rSCAN gives Pb3ZrHfTiO9 [Pm] a harmonic mean of the directional hole effective masses of 0.565 m₀. PBE predicts that a neutral missing Sb atom in cubic Na3 Sb1 Se3 [P2_13] (28-atom host supercell) has a total magnetic moment per cell of 0.999 μ_B and a maximum local spin moment of 0.192 μ_B. vdW-DF-C09 gives Si substituting for Bi in IrInBi [F-43m] (1 in 8) a density of electronic states g(E) within roughly 0.4 eV on either side of the Fermi level of 0.479 states/eV per atom. PBE predicts that HfZrWN3 [C2] has an atomic volume of 11.4 Å³/atom. PBE gives rock-salt barium telluride (110) [Fm-3m] (10.0 Å slab) a ⟨dNN⟩ of 3.400 Å, a slab thickness between the outermost nuclei of 7.498 Å and a closest atom–atom distance of 3.377 Å. PBE gives the (111) surface of Ag [Fm-3m] (4.8 Å film) a ⟨dNN⟩ of 2.933 Å, a slab thickness between the outermost nuclei of 2.425 Å and a closest atom–atom distance of 2.933 Å. PBE gives monoclinic Ge1 Ni8 Si7 [Pm] a density of electronic states g(E) within roughly 0.4 eV on either side of the Fermi level of 0.291 states/eV per atom. rev-vdW-DF2 gives orthorhombic Ge2 Se1 Te1 [Pmc2_1] a harmonic mean of the directional hole effective masses of 0.284 m₀. MACE-MPA-0 (machine-learned potential) gives a neutral missing N atom in rhombohedral C1 N1 Ti2 [R-3m] (28-atom supercell, elemental reference states) a ΔEf of 2.75 eV. r²SCAN gives orthorhombic B4 Re1 Th1 [Cmmm] a density of electronic states g(E) within roughly 0.4 eV on either side of the Fermi level of 0.230 states/eV per atom. PBE gives hexagonal lanthanum oxysulfide (11-20) [P-3m1] (8.1 Å slab) an electron affinity χ of 1.67 eV. PW91 gives a (101) surface slab of cobalt distannide (CoSn2) (~8 Å thick, outermost Sn replaced by Si) a calculated band gap of 0.00 eV. PBEsol gives the (11-20) face of rhombohedral cesium dichloroiodide (CsICl2) [R-3m] (9.0 Å slab) an electron affinity χ of 3.59 eV. PBE gives zinc silicate phase II (110) (9.9 Å slab) a calculated direct band gap of 2.311 eV. Experiment gives bulk Zn2SiO4 (willemite, R-3) a band gap of 5.4 eV. EAM (force field) predicts that γ-TiCu (110) (8.8 Å slab) has a specific surface energy of 1.51 J m⁻². TPSS predicts that the (110) surface of Li3Sb [Fm-3m] (18.5 Å film) has a calculated band gap of 0.99 eV. In experiments on bulk Li3Sb (β, Fm-3m), the band gap is 1.25 eV. optB88-vdW gives the (010) surface of Ta2AsP [Imm2] (5.0 Å film) a WF of 4.73 eV. PET-MAD-S 1.6 (machine-learned potential) predicts that a neutral Se vacancy (3-fold site) in a sheet of Sb2Se2Te (under -1.5% of biaxial strain in its plane, 35-atom cell, from the pure elements) has a ΔEf of 1.34 eV. PBE+D3(BJ) gives a nanosheet of tetragonal Cu1 O2 Sn1 [P4mm] (N = 3 layers) (remark: doubtful) a density of electronic states g(E) within roughly 0.2 eV on either side of the Fermi level of 0.380 states/eV per atom. LDA gives C16 Zr2Fe (101) (6.3 Å slab) a WF of 4.00 eV. optB88-vdW gives a neutral Al-on-Ni antisite defect in trigonal Al1 Cu1 Ni1 [P3m1] (27-atom supercell, elemental reference states) (remark: doubtful: it includes the strain energy of another functional's geometry) a ΔEf of -0.29 eV. TPSS gives trigonal N3 Nb1 Ta1 V1 [P3] a density of electronic states g(E) within roughly 0.4 eV on either side of the Fermi level of 0.221 states/eV per atom and an alloy formation enthalpy from the P-62m parent compounds Ta2NbN3 and V2NbN3 of 13.03 meV/atom. PBEsol+D3(BJ) predicts that triclinic La8 O4 S5 Se3 [P1] (remark: doubtful: it includes the strain energy of another functional's geometry) has an alloy formation enthalpy from the P21/c parent compounds La2OSe2 and La2OS2 of 10.29 meV/atom. PBE gives a B dopant on a N site (site 3 of 4) in trigonal Mo1 N2 W1 [P3m1] (doped with 25% boron) a density of electronic states g(E) within roughly 0.4 eV on either side of the Fermi level of 0.336 states/eV per atom. HSE06 gives monoclinic Si2 Sn1 (100) [C2/m] (6.2 Å slab, dangling bonds saturated with H) a calculated band gap of 1.80 eV. PBE predicts that a Cu dopant on a Ni site (site 2 of 5) in orthorhombic Co2 Fe2 Mn1 Ni7 [Pmmm] (doped with 7.14% copper) has a density of electronic states g(E) within roughly 0.4 eV on either side of the Fermi level of 0.859 states/eV per atom, a spin polarisation of the electronic states near the Fermi level of -41.14 %, a total magnetic moment per cell of 32.36 μ_B and a maximum local spin moment of 3.268 μ_B. PBEsol predicts that the (110) surface of CrTiHfN3 [I4mm] (8.6 Å film) has a density of electronic states g(E) within roughly 0.2 eV on either side of the Fermi level of 0.253 states/eV per atom, a spin polarisation of the electronic states near the Fermi level of -18.79 % and a maximum local spin moment of 2.590 μ_B. AM05 gives the (10-11) surface of Ba2N [R-3m] (16.8 Å film) a specific surface energy of 0.47 J m⁻². PBE+D4 gives trigonal Ba1 Mg2 P2 (11-20) [P-3m1] (11.0 Å slab) a calculated band gap of 1.20 eV. PBE predicts that a neutral As-on-Ga antisite in GaBAs2 [R3m] (28-atom cell) has a mean outward relaxation of the nearest neighbours around the defect of 0.108 Å and a maximum atomic displacement in the host lattice of 0.260 Å. PBEsol predicts that a neutral missing Te atom (next to 3 Bi and 3 Sn) in a sheet of Bi1 Sb1 Sn1 Te4 (28-atom host supercell) (remark: doubtful) has an electron affinity χ of 4.35 eV. WC predicts that orthorhombic Mn1 Mo1 (010) [Cmmm] (8.5 Å slab) (remark: doubtful: it includes the strain energy of another functional's geometry) has a specific surface energy of 2.99 J m⁻².